Compound & System & Method & Remark & Result \\
\hline
amorphous SiO2 film surface with an areal OH density of 4.1/nm² & reaction O-H* + SiH2I2 → O-SiH2I* + HI, 1.45 nm² supercell, gas pressure 10 Pa & transition-state theory on rev-vdW-DF2//r²SCAN+rVV10 & this method missed its lab check on sticking probabilities; one patch of a glass that a learned potential made; the slab has a lower form & Arrhenius activation energy of the reaction from the adsorbed state (250 °C) 0.88 eV; log10 of the rate constant of the reaction from the adsorbed state in s⁻¹ (250 °C) 3.1; log10 of the reverse rate constant in s⁻¹ (250 °C) 3.0; log10 of the reaction probability per collision (250 °C) -8.2 \\
amorphous HfO2 with 6.7 OH per nm² & reaction [C5H13O2Si]* + Hf(MeCp)2Me(OMe) → Me* + [C5H13O2Si]Hf(MeCp)2(OMe)* (Hf(MeCp)2Me(OMe) = methoxo(methyl)bis(methylcyclopentadienyl)hafnium) at a full inhibitor layer of trimethoxy(propyl)silane (bound by Si(nPr)(OMe)3 + H* → SiC5H13O2* + CH4O; 2.5 per nm²), 1.19 nm² cell, gas at 10 Pa & transition-state theory on HSE06-D3(BJ)//r²SCAN+rVV10 & not checked against measurements; from a constrained structure, not a true saddle; one patch of a glass that a learned potential made; with estimated vibrations & Arrhenius activation energy of the reaction from the adsorbed state (250 °C) 3.43 eV; log10 of the rate constant of the reaction from the adsorbed state in s⁻¹ (250 °C) -22.2; log10 of the reaction probability per collision (250 °C) -33.9 \\
bare W(110) & reaction Mo(PhEt)2 → C16H19Mo* + H* (by C-H scission; Mo(PhEt)2 = bis(ethylbenzene)molybdenum) at a full inhibitor layer of 3-hexyne (bound by hexyne → C6H9* + ½ H2; 3.4 per nm²), less one molecule per cell,, 1.48 nm² cell, gas at 10 Pa & transition-state theory on rev-vdW-DF2//r²SCAN+rVV10 & not checked against measurements; with estimated vibrations & Arrhenius activation energy of the reaction from the adsorbed state (250 °C) 0.51 eV; log10 of the rate constant of the reaction from the adsorbed state in s⁻¹ (250 °C) 6.7; log10 of the reverse rate constant in s⁻¹ (250 °C) 3.9 \\
a-Si3N4 surface bearing 4.3 NH2 groups and 4.3 NH groups per nm² & reaction C6H5S* + H2 → PhSH + H* at a full inhibitor layer of benzenethiol (bound by PhSH + NH2* → C6H5S* + NH3; 3.4 per nm²), 1.16 nm² supercell, gas pressure 10 Pa & transition-state theory on ωB97M-V//r²SCAN+rVV10 & r2SCAN+rVV10 missed its lab check on layers' densities and losses; its edge-sharing tetrahedra may be unusually reactive; one patch of a glass that a learned potential made; the slab has a lower form & Arrhenius activation energy of the reaction from the adsorbed state (250 °C) 2.45 eV; log10 of the rate constant of the reaction from the adsorbed state in s⁻¹ (250 °C) -13.1; log10 of the reverse rate constant in s⁻¹ (250 °C) -7.9; Arrhenius activation energy of desorption of the gaseous product (250 °C) 0.78 eV; log10 of the rate constant of desorption of the gaseous product in s⁻¹ (250 °C) 9.3; log10 of the reaction probability per collision (250 °C) -25.8 \\
bare Mo(110) & reaction MoO2Cl2 → MoO2Cl* + Cl* at a full inhibitor layer of methanesulfonic acid (bound by MeSO3H → CH3SO3* + ½ H2; 5.9 per nm²), less one molecule per cell,, 1.54 nm² cell, gas at 10 Pa & transition-state theory on optB88-vdW//r²SCAN+rVV10 & not checked against measurements; its electronic state is in doubt; the inhibitors move aside, over an unknown barrier; the reference layer relaxed to a lower form; with estimated vibrations & Arrhenius activation energy of the reaction from the adsorbed state (400 °C) 0.66 eV; log10 of the rate constant of the reaction from the adsorbed state in s⁻¹ (400 °C) 8.3; log10 of the reverse rate constant in s⁻¹ (400 °C) 12.6; log10 of the forward rate per site in s⁻¹, ignoring the reverse reaction (400 °C) 3.2 \\
amorphous Al2O3 film surface with an areal OH density of 7.2/nm² & reaction O-H* + WF6 → O-WF5* + HF at a full inhibitor layer of acetic acid (bound by AcOH + OH* → C2H3O2* + H2O; 5.4 per nm²), less one molecule per cell,, 1.11 nm² supercell, gas pressure 10 Pa & transition-state theory on r²SCAN+rVV10 & not checked against measurements; one patch of a glass that a learned potential made; the reference layer relaxed to a lower form; the slab has a lower form; with estimated vibrations & Arrhenius activation energy of the reaction from the adsorbed state (400 °C) 1.59 eV; log10 of the prefactor of the reaction from the adsorbed state in s⁻¹ (400 °C) 11.0; log10 of the rate constant of the reaction from the adsorbed state in s⁻¹ (400 °C) -0.9; log10 of the reverse rate constant in s⁻¹ (400 °C) 7.6; log10 of the reaction probability per collision (400 °C) -13.3 \\
clean Ru(0001) & reaction [C2H3O2]* + Ru(tmm)(CO)3 → [C2H3O2]Ru(tmm)(CO)2* + CO (Ru(tmm)(CO)3 = tricarbonyl(trimethylenemethane)ruthenium) at a full inhibitor layer of acetic acid (bound by AcOH → C2H3O2* + ½ H2; 7.6 per nm²), 1.57 nm² supercell, gas pressure 10 Pa & transition-state theory on r²SCAN+rVV10 & not checked against measurements; an unconfirmed saddle; with estimated vibrations & Arrhenius activation energy of the reaction from the adsorbed state (250 °C) 2.29 eV; log10 of the prefactor of the reaction from the adsorbed state in s⁻¹ (250 °C) 12.5; log10 of the rate constant of the reaction from the adsorbed state in s⁻¹ (250 °C) -9.6; log10 of the reverse rate constant in s⁻¹ (250 °C) 7.0; log10 of the reaction probability per collision (250 °C) -24.5 \\
clean (100)-oriented TiN surface & reaction [C2H6N]* + Ru(dmbd)(CO)3 → [C2H6N]Ru(dmbd)(CO)2* + CO (Ru(dmbd)(CO)3 = tricarbonyl(2,3-dimethylbutadiene)ruthenium) at a full inhibitor layer of bis(dimethylamino)dimethylsilane (bound by SiMe2(NMe2)2 → SiC4H12N* + C2H6N*; 1.1 per nm²), 1.78 nm² supercell, gas pressure 10 Pa & transition-state theory on r²SCAN+rVV10 & not checked against measurements; from a constrained structure, not a true saddle; its electronic state is in doubt; with estimated vibrations & Arrhenius activation energy of the reaction from the adsorbed state (250 °C) 2.19 eV; log10 of the prefactor of the reaction from the adsorbed state in s⁻¹ (250 °C) 13.1; log10 of the rate constant of the reaction from the adsorbed state in s⁻¹ (250 °C) -8.0; log10 of the reverse rate constant in s⁻¹ (250 °C) 7.4; log10 of the reaction probability per collision (250 °C) -18.1 \\